First-principles data

Ti3RhIr8 (space group P2/m) by r²SCAN => volume per atom 14.2 Å3/atom
YScSe2 (space group P-3m1) by r²SCAN+SOC => volume per atom 22.5 Å3/atom
PtPdNi2SiGe3 (space group Pm) by GGA-PBEsol => volume per atom 14.3 Å3/atom
Mg2Ga2Te2Se3 (space group C2/m) by BEEF-vdW => volume per atom 27.7 Å3/atom
TiV3O8 (space group C222) by r²SCAN => volume per atom 11.0 Å3/atom
Ti2Nb3N5 (space group C2/m) by r²SCAN => volume per atom 10.2 Å3/atom
La6CoRhC8 (space group P-1) by MS-PBEl => volume per atom 17.4 Å3/atom
Li2PdBr6 (space group P-31m) by SevenNet-l3i5+D3(BJ) (machine-learned potential) => volume per atom 24.5 Å3/atom
BaZnIn4 (space group Cmcm) by PET-OMAD-S (machine-learned potential) => volume per atom 25.9 Å3/atom
Mg2ZnCd2O5 (space group Cm) by r²SCAN => volume per atom 13.5 Å3/atom
RhAsP (space group P21/c) by r²SCAN => volume per atom 16.3 Å3/atom
Li3BrI2 (space group Imm2) by r²SCAN => volume per atom 30.1 Å3/atom
Cr3Fe2Ir4 (space group Immm) by MACE-MPA-0 (machine-learned potential) (remark: not the ground state) => volume per atom 13.1 Å3/atom
Sc3TiNi4 (space group Fmmm) by GGA-PBEsol => volume per atom 14.7 Å3/atom
SrPd2In (space group R-3m) by r²SCAN+SOC => volume per atom 23.9 Å3/atom
TiRhPtZn (space group I-4m2) by r²SCAN => volume per atom 14.3 Å3/atom